## orthorhombic Ir3O8Ru [Immm, no. 71]
r²SCAN results
bulk elastic modulus: 296 GPa